DFT results

Compound & Symmetry & Functional & Result \\
\hline
Ca4ZrN4 & P-1 & an optimally tuned hybrid with spin-orbit coupling & theoretical energy gap 2.29 eV \\
brownmillerite Ba$_2$In$_2$O$_5$ & - & r2SCAN, without spin-orbit coupling, over all directions & electron effective mass 0.29 m₀ \\
intermetallic Ba$_2$IrGa & R3m, No. 160 & r2SCAN+rVV10 & enthalpy of formation -0.43 eV per atom \\
Al(NO3)3·6H2O & C2/c & GW (G0W0 from r2SCAN) & theoretical energy gap 8.42 eV \\